Computed values

splitting of Ir(CH2CHCH2)(CO)3* into Ir(CH2CHCH2)(CO)2* and CO* on the (211) face of iridium with preadsorbed oxygen at 7.7 × 10¹⁴ cm⁻², supercell area of 1.82 nm² / optB88-vdW//rev-vdW-DF2 (remark: the same calculation in rev-vdW-DF2 missed its lab check on clean surfaces' barriers; an adsorbed state may be short-lived; it may split as it lands) / activation energy from the adsorbed reactant: 0.12 eV
baddeleyite (ZrO2), lanthanum-lanthanum pair (La_Zr–La_Zr), charge -1, spin 1/2, about C1 symmetry, nucleus: Zr with 7 O at 2.07 to 2.20 Å, 2.18 Å from the atom with the most spin / DD-PBE0 on HSE06 geometries (remark: this charge is never the stable one; the isotropic part is numerically unsure by about 3 MHz; the isotropic part lacks core polarization) / ⁹¹Zr isotropic hyperfine coupling constant: 11.0 MHz
Langmuir–Hinshelwood step Si3H8* + I* → SiH3SiH2SiH2* + HI* on I-precovered (5.9 I per nm²), Si-terminated Mo3Si(110), supercell area of 1.35 nm² / optB88-vdW//rev-vdW-DF2 (remark: not checked against measurements; it may split as it lands) / ΔE of reaction with adsorbates at infinite separation: 0.46 eV
monoclinic Ga2O3, tin-calcium pair (Sn_Ga–Ca_Ga), charge 0, on the Ga site with 6 O at 1.94 to 2.07 Å, atom: Sn with 6 O at 2.02 to 2.12 Å, part of the defect / r2SCAN ΔSCF (remark: such values missed their lab check, which had only other elements) / Sn 3d core-level binding energy shift relative to substitutional Sn on the Ga site in charge state +1: -0.42 eV / Sn 3d initial-state CLS vs. Sn_Ga (q = +1): -0.42 eV / final-state relaxation contribution to the Sn 3d BE shift (reference: Sn on the Ga sublattice at charge +1): 0.00 eV
surface CHCHC splitting into CHC and CH, all adsorbed, on Ru/Si-terminated CsCl-type RuSi(110) precovered with 14.4 Si per nm², supercell area of 0.97 nm² / harmonic transition-state theory on RPBE//rev-vdW-DF2 (remark: the surface itself rearranges; an adsorbed state may be short-lived; the barrier may be far too high, as the path may not begin at the reactant's lowest pose; the products may have a lower form, or attract) / log10 of the reverse reaction rate per site in s⁻¹ at unit coverages and 300 °C: -3.4
clean (001)-oriented slab of monoclinic WO3, etch step *W + *OH + HCl(g) → *W-Cl + H2O(g) (HCl turning OH into H2O; once the site has reacted with 1 HCl), 1.08 nm² supercell / HSE06-D3(BJ)//r2SCAN+rVV10 (remark: not checked against measurements; a better way to the gas may need less; no saddle was found; the barrier from the intact adsorbed state is unknown) / overall activation barrier including product desorption (maximum energy increase from any state to a subsequent one): 2.11 eV
otherwise H-covered Si(110), band of the bend of SiH bonded to three Si (2 modes per cell) at the reacting site after the step Ge2H6(g) → Ge2H5* + H* (at two bonded surface atoms (bare Si and bare Si)), 1.3 nm² cell / r2SCAN+rVV10 (remark: the product may have lower forms) / lowest harmonic frequency in the band: 628 cm⁻¹ / highest harmonic frequency in the band: 636 cm⁻¹
oxygen transfer to the surface (MoOCl4* → MoCl4* + O*) on tetragonal MoSi2(112) with Si termination and an initial Si adatom density of 16.9 nm⁻², supercell area of 1.24 nm² / rev-vdW-DF2 (remark: this method missed its lab check on clean surfaces' barriers; the layer has a lower arrangement that the search missed; the surface itself rearranges; counts from the reactant's rearranged layer; only an estimate, as no saddle converged) / apparent activation energy relative to the gas-phase reactant: -2.65 eV
free-standing (110)-cut membrane of rutile-structured SnO2 (P42/mnm) comprising 6 cationic layers, 2×1 cell, bare, 2 N and 1 V_O per 43 Å² cell with N substituted for O, dopants in the second cation layer / LDA on r2SCAN+rVV10 geometries (remark: not checked against measurements) / solution energy with NH3 consumed and H2O released: 2.722 eV per N / Δ(E_vac,near − E_vac,far) on doping (faces near to and far from the dopants): 0.16 eV
hydroxylated α-Al2O3(1-102) (4.1 terminal OH/nm², 4.1 bridging OH/nm²), C atom (bonded to 3 H and C; 1.6 Å above the adsorbate-free surface's top heavy atom) of intact adsorbed acetylacetone (enol), adsorbed at an areal density of 0.82/nm² / r2SCAN ΔSCF on r2SCAN+rVV10 geometries (remark: not checked against measurements; at best metastable, as a reacted form is lower) / ΔEB(C 1s) relative to C bound to 3 H and C (non-H neighbor at 1.49 Å) in the free Hacac molecule: -1.04 eV / initial-state part of the C 1s shift (relative to C bonded to 3 H and C in gaseous Hacac, 1.49 Å from its heavy neighbour): 0.03 eV / final-state (screening) part of the C 1s shift (relative to C bonded to 3 H and C in gaseous Hacac, 1.49 Å from its heavy neighbour): -1.07 eV
amorphous 3:2:1 indium-gallium-zinc oxide, In atom (bonded to 5 O; to 6 O without the defect; 2.53 Å from the defect) at an O vacancy with two H 2.1 and 4.1 Å away (charge +2; as one H on metal and a hydroxyl; the missing O was bonded to 1 In and 2 Ga; the metals nearest to the vacant site are Ga at 2.4 Å, In at 2.5 Å, Ga at 2.6 Å, In at 3.2 Å and In at 3.3 Å) / LAK on r2SCAN geometries (remark: such values missed their lab check, which had only other elements; a learned potential made the glass; the sign means little, as η is near 1) / ¹¹⁵In nuclear quadrupole coupling constant (C_Q): 151 MHz
diamond (C), oxygen-nitrogen pair (O_C–N_C), charge 0, spin 1/2, about Cs symmetry, nucleus: N with 3 C at 1.44 to 1.46 Å, part of the defect, 2.98 Å from the atom with the most spin / HSE06 / p-orbital spin population in the atom's PAW sphere: 0.003 electrons
α-cristobalite SiO2(101) with 4.9 single silanols per nm², band of the O-H stretch of weakly hydrogen-bonded OH bonded to Si (one mode per cell) at the reacting site after the step O-H* + Ru(EtCp)(dmpd) → O-Ru(dmpd)* + EtCpH (dmpd = 2,4-dimethylpentadienyl), 1.6 nm² cell / GGA-PBEsol (remark: the product may have lower forms) / average length of the stretching bonds: 0.998 Å
amorphous In-Ga-Zn oxide (In:Ga:Zn = 3:1:2), O atom (neighbours Zn at 2.05 Å (which has 4 O), In at 2.08 Å (5 O), In at 2.13 Å (5 O), Zn at 2.21 Å (4 O); 2.48 Å from the defect) at an O vacancy (charge +2; the missing O was bonded to 2 In and 1 Zn; nearest metals Zn at 2.2 Å, In at 2.3 Å, In at 2.4 Å, Zn at 2.7 Å and In at 3.0 Å), 1 eV broadening, energy scale calibrated to ZnO's measured peak / r2SCAN with half a core hole (remark: such values missed their lab check; a learned potential made the glass; includes a lasting rearrangement of the glass) / O K-edge absorption onset at a cross section of 0.25 Mb: 531.25 eV / centre of gravity of the oxygen K-edge X-ray absorption spectrum over 528–548 eV: 538.36 eV / energy of the 1st of 3 peaks in the oxygen K-edge X-ray absorption spectrum: 533.8 eV / O K-edge absorption peak energy (2nd of 3 peaks): 536.4 eV / O K-edge photoabsorption peak location (no. 3 of 3): 540.2 eV
HfSiO4 (space group I41/amd), Y on Hf's site next to interstitial H, charge -1, spin 1/2, about C1 symmetry, nucleus: H with 2 Si at 1.87 to 1.97 Å, 4 O at 1.90 to 2.11 Å and 1 Y at 2.71 Å, part of the defect and with the most spin / HSE06 (remark: this charge is never the stable one) / weakest principal component of the ¹H hyperfine interaction: 1224 MHz / median-magnitude eigenvalue of A(¹H): 1233 MHz / ¹H principal hyperfine coupling constant (largest in magnitude): 1242 MHz
reaction H2O* → OH* + H* on Rh(111) precovered with 1.3 hfac per nm², 1.57 nm² cell, hfac: hexafluoroacetylacetonate / harmonic transition-state theory on optB88-vdW//rev-vdW-DF2 (remark: the same calculation in rev-vdW-DF2 missed its lab check on clean surfaces' barriers; any barrier to entering the layer is left out) / base-10 logarithm of the reaction probability per incident gas molecule at 300 °C, if not blocked by the layer: -3.9